Computed values

| Formula | Symmetry | System | Theory | Remark | Result | measured |
|---|---|---|---|---|---|---|
| InGaAl3P5 | P1 | neutral Al vacancy (site 2 of 3), 40-atom cell | MGGAC | - | net spin moment of the cell 2.995 μB; largest spin moment on one atom 0.326 μB | - |
| Co3CdN | Pm-3m | - | PBEsol+DMFT | - | largest lasting moment of a d shell in the paramagnet 0.784 μB; largest instantaneous moment of a d shell 1.545 μB | - |
| Nb4Cr4CN3 | Amm2 | O replacing N (O_N) (site 2 of 2), 1-in-6 replacement | DFT-LDA | doubtful: it includes the strain energy of another functional's geometry | substitution energy -1.5 eV | - |
| MnGa | R-3m | Cu replacing Mn (Cu_Mn) (site 1 of 3), 1-in-13 replacement | GGA-PBEsol | - | density of states within about 0.4 eV of the Fermi level 0.811 states/eV per atom; spin polarisation near the Fermi level 1.85 %; net spin moment of the cell 26.6 μB; largest spin moment on one atom 2.563 μB | - |
| ordered PtS0.75SeTe0.25 | Cm | neutral Se-on-S antisite defect (Se_S) (site 1 of 3), 24-site supercell, all Δμ = 0 relative to the elemental phases | r2SCAN+rVV10 | - | formation energy 0.0 eV | - |
| CrCu8 | I4/mmm | - | PET-OMat-S (machine-learned potential) | - | volume 12 Å³/atom | - |
| YCu3Ga2 | P6_3/mmc | - | r2SCAN+rVV10 | - | formation energy -0.4 eV/atom | - |
| Sn6Sb2TeSe3 | P-1 | neutral Sb interstitial, 36-atom cell, from the pure elements | r²SCAN | doubtful | formation energy 1.0 eV | - |
| TiAu2Cu | P4/mmm | Pd replacing Au (Pd_Au), 1-in-16 replacement | PET-OMat-S (machine-learned potential) | - | substitution energy -0.2 eV | - |
| BaCa2Ti2H14 | I4/mmm | neutral H-site vacancy (V_H) (2-fold site), 38-site supercell, all Δμ = 0 relative to the elemental phases | r2SCAN+rVV10 | - | formation energy 0.7 eV | - |
| In2GaAl3As6 | P3m1 | neutral As interstitial (As_i), 36-site supercell, all Δμ = 0 relative to the elemental phases | r2SCAN+rVV10 | doubtful: it includes the strain energy of another functional's geometry | formation energy 3.0 eV | - |
| RhSnPb | Ima2 | - | HSE | - | computed band gap 0.0 eV | - |
| MoRu5Al4 | P4/mmm | - | GGA-PBEsol | - | density of states within about 0.4 eV of the Fermi level 0.693 states/eV per atom | - |
| ordered In0.5Al0.5Se | C2/c | (001) surface, 22.1 Å thick film | HSE | - | computed band gap 1.2 eV | - |
| PtNi3GeSi3 | R3 | neutral Pt-site vacancy (V_Pt), 32-site supercell, all Δμ = 0 relative to the elemental phases | MACE-MPA-0 (machine-learned potential) | - | formation energy 1.3 eV | - |
| corundum-type indium sesquioxide | - | - | WC | - | formation energy -1.6 eV/atom | formation enthalpy = -925.92 kJ/mol (α, 298 K) |
| ordered PdSe0.5S1.5 | P2_1 | (100) surface, 17.3 Å thick film | HSE | - | surface energy 0.5 J/m2 | - |
| ZrAuIn | P6_3mc | W replacing Zr (W_Zr), 1-in-12 replacement | GGA-PBEsol | - | substitution energy 3.4 eV | - |
| CsCl-type iron monosilicide | - | - | r²SCAN | - | density of states within about 0.4 eV of the Fermi level 0.455 states/eV per atom | - |
| Mg2Cd2Se3Te | C2 | S substituting for Se (site 2 of 2), 1 in 12 | r²SCAN | - | substitution energy -0.2 eV | - |
| chalcopyrite copper aluminum sulfide | I-42d | Te replacing Al (Te_Al), 1-in-8 replacement | mBEEF | doubtful: it includes the strain energy of another functional's geometry | substitution energy 5.1 eV | - |
| CuAg3Sb4 | Cm | - | GGA-PBEsol | - | formation energy 0.1 eV/atom | - |
| Mg3IrGa3Ge2 | P31m | Sb replacing Ge (Sb_Ge), 1-in-6 replacement | GGA-PBEsol | - | substitution energy 0.1 eV | - |
| famatinite Cu3SbS4 | I-42m | I substituting for S, 1 in 16 | DFT-LDA | - | density of states within about 0.4 eV of the Fermi level 0.347 states/eV per atom | - |